Computed values

AlGeTe3 (P-31m)
functional: r²SCAN+rVV10
theoretical band gap: 1.36 eV

pyrochlore Cd2Sb2O7
functional: HSE06 hybrid DFT
theoretical band gap: 2.32 eV

Mg(IO3)2 (P3)
functional: HSE06 hybrid DFT
theoretical band gap: 4.84 eV

LaCu (Pnma)
functional: r²SCAN+rVV10
theoretical band gap: 0.00 eV

Y4Ti3GeO14 (R-3m)
functional: HSE06 hybrid DFT
theoretical band gap: 4.49 eV

TmCl2F (Immm)
functional: HSE06 hybrid DFT
remark: 4f levels left out
theoretical band gap: 5.86 eV

AgZnInTe3 (C222_1), no spin
functional: r²SCAN+rVV10
theoretical band gap: 0.82 eV

YSc(BO3)2 (R-3)
functional: HSE06 hybrid DFT
theoretical band gap: 6.62 eV

Tl2ZnSnTe4 (I-42m)
functional: HSE06 hybrid DFT
theoretical band gap: 0.78 eV

C5A3 (Ca5Al6O14), start: r²SCAN
functional: GW (G₀W₀@r²SCAN)
theoretical band gap: 7.21 eV

MnSc7V8O32 (P1)
functional: HSE06 hybrid DFT
theoretical band gap: 2.71 eV

Ru3IrO8 (Immm)
functional: r2SCAN meta-GGA
theoretical band gap: 0.00 eV

Ag8FeSb7S8 (Cm)
functional: r²SCANh
theoretical band gap: 0.19 eV

Ba6La2In4O15 (Cc)
functional: DD-RSH-CAM with spin-orbit coupling
theoretical band gap: 5.19 eV

Rb2AgTaS4 (Fddd)
functional: an optimally tuned hybrid with spin-orbit coupling
theoretical band gap: 4.43 eV

AgCd2AlS4 (I-42m)
functional: HSE06 hybrid DFT
theoretical band gap: 2.52 eV

Ca2ZnGa3 (Cm)
functional: r2SCAN meta-GGA
theoretical band gap: 0.00 eV

BiIn2Se4I (Pnma)
functional: G0W0 with spin-orbit coupling
theoretical band gap: 1.97 eV

P4O8 (C2/c)
functional: an optimally tuned hybrid
theoretical band gap: 7.73 eV

In8GaSi7O28 (Cm)
functional: B3LYP
theoretical band gap: 2.04 eV

Ba3V2O7 (I4/mmm)
functional: r2SCAN meta-GGA
theoretical band gap: 0.00 eV

Cd3Ga2Te6 (C2)
functional: G0W0 with spin-orbit coupling
theoretical band gap: 1.55 eV

alpha-ZnP2O6 (C2/c)
functional: HSE06 hybrid DFT
theoretical band gap: 7.08 eV

Mg2HgTe3 (Cc)
functional: r²SCAN+rVV10
theoretical band gap: 1.72 eV

Hf4CuSi4 (C2/m)
functional: r²SCAN+rVV10
theoretical band gap: 0.00 eV

Ag2HgSiSe3S (Cm)
functional: DD-RSH-CAM with spin-orbit coupling
theoretical band gap: 1.36 eV

Ga2Te3 (Cc)
functional: HSE06 hybrid DFT
theoretical band gap: 1.28 eV
experiment: Ga2Te3 (sphalerite type, F-43m): band gap = 1.1 eV

NiSi3P4 (I-42m)
functional: HSE06 hybrid DFT
theoretical band gap: 0.90 eV

BaPd2S4 (P21/m)
functional: HSE06 hybrid DFT
theoretical band gap: 1.78 eV

K3TaTe2Se2 (Pnma)
functional: r2SCAN meta-GGA
theoretical band gap: 2.14 eV

kesterite Ag2ZnSiSe4
functional: DD-RSH-CAM with spin-orbit coupling
theoretical band gap: 2.39 eV

Au2Bi3 (P6_3/mmc)
functional: r²SCAN+rVV10
theoretical band gap: 0.00 eV